Calculations on Pd5 cluster adsorbed on the clean (-111) surface of monoclinic HfO2 (lowest form found, unreacted with the surface) with r2SCAN+rVV10 (remark: this method missed its lab check) yield an energy gain per atom on clustering of isolated adatoms (positive if clustering is favorable) of 0.72 eV, a reaction energy for cluster(N) → cluster(N−1) + isolated adatom, all adsorbed of 1.10 eV, a mean adsorption energy per atom relative to free atoms (positive = exothermic) of 3.10 eV and a reaction energy for dissociation into adsorbed fragments of 3 and 2 atoms of 2.07 eV.
With ωB97M-V//ωB97X-D3(BJ), we obtain for HfHCl2⁺ formation from gas-phase HfHCl3 (e⁻ + HfHCl3 → HfHCl2⁺ + Cl + 2e⁻) (remark: not checked against measurements) a thermochemical reaction threshold ΔE(0 K) of 12.98 eV.
Calculations on the reaction O-H* + Hf(OiPr)4 → O-Hf(OiPr)3* + iPrOH (Hf(OiPr)4 = tetraisopropoxohafnium) on Cu native-oxide surrogate, Cu2O(100) with 5.6 bridging OH per square nanometer (1.43 nm² cell) with HSE06-D3(BJ)//r2SCAN+rVV10 (remark: not checked against measurements) yield a reaction energy before product desorption, relative to the separated reactants of -2.02 eV, a reaction energy from the separated reactants to the separated products of -1.34 eV and an energy required to desorb the gaseous product of 0.67 eV.
With RPBE ΔSCF on r2SCAN+rVV10 geometries, we obtain for a C atom (bonded to H, O and 2 C) of intact adsorbed AlMe2(OiPr) on clean Mo(110) (coverage 0.89 per nm²) (remark: its lab check passed, but had no case like this; at best metastable, as a reacted form is lower) a C 1s core-level binding energy (CLBE, Fermi-level reference, aligned to one measured peak) of 286.26 eV.
With optB88-vdW//r2SCAN+rVV10, we obtain for the reaction Ru(tmm)(CO)3 → Ru(tmm)(CO)2* + CO (Ru(tmm)(CO)3 = tricarbonyl(trimethylenemethane)ruthenium) at a full inhibitor layer of CF3COOH (bound by CF3COOH + OH* → C2O2F3* + H2O; 3.4 per nm²) on amorphous SiO2 with 4.1 OH per 100 Å² of surface (1.45 nm² cell) (remark: not checked against measurements; an unconfirmed saddle; one patch of a glass that a learned potential made; the slab has a lower form) a saddle-point energy relative to the isolated reactants of 1.37 eV, an activation energy from the adsorbed state of 2.14 eV and an ETS(inhibited) − ETS(uninhibited), each at its best site of 0.66 eV.
Calculations on pseudomorphic Ta/Pt(100) with rev-vdW-DF2 (remark: the same calculation in r2SCAN+rVV10 missed its lab check on wetting) yield a wetting energy per atom for monolayer 1 (relative to unstrained bulk metal, negative if wetting is favorable) of -0.23 eV, a ΔE per atom for adding monolayer 2 from unstrained bulk metal of -0.33 eV, a ΔE per atom for adding monolayer 3 from unstrained bulk metal of 0.30 eV, a change in surface free energy from the first ML at 0 K, with the metal chemical potential set to the bulk metal of -0.47 J/m², a first-layer binding energy per atom with respect to isolated gas-phase atoms (positive if bound) of 8.49 eV and an E_buried − E_overlayer per film atom, for the first monolayer under the top substrate layer of -1.83 eV.
With LAK on r2SCAN geometries, we obtain for an H atom (neighbours In at 1.87 Å (which has 5 O), In at 2.11 Å (5 O); nearest O at 2.40 and 2.50 Å) at an O vacancy holding one H (charge 0; as H on metal; the missing O was bonded to 4 In; nearest metals In at 2.0 Å, In at 2.2 Å, In at 2.2 Å, In at 2.7 Å and Zn at 3.6 Å) in indium zinc oxide (amorphous, 2 In per 1 Zn) (remark: not checked against measurements; a learned potential made the glass; it may ionize in a larger cell; this form is never the stable one in HSE06) a ¹H isotropic hyperfine coupling constant of 25 MHz, a weakest principal hyperfine coupling to the hydrogen-1 nucleus of 24.0 MHz, a principal value of A(¹H) with the second-largest magnitude of 24.4 MHz and a principal ¹H hyperfine coupling constant of greatest magnitude of 26.6 MHz.
Calculations on SiHCl3 adsorbed on amorphous Al2O3 with 7.2 OH per nm² (1.11 nm² cell) with transition-state theory on HSE06-D3(BJ)//r2SCAN+rVV10 (remark: not checked against measurements; includes a surface proton's move; one patch of a glass that a learned potential made; the slab has a lower form) yield an Arrhenius activation energy for molecular desorption (250 °C) of 1.05 eV, a log10 of the first-order rate constant for molecular desorption in s⁻¹ at 150 °C of 5.1, a log10 of the first-order rate constant for molecular desorption in s⁻¹ at 250 °C of 7.5, a log10 of the first-order rate constant for molecular desorption in s⁻¹ at 350 °C of 9.1 and a log10 of the first-order rate constant for molecular desorption in s⁻¹ at 450 °C of 10.2.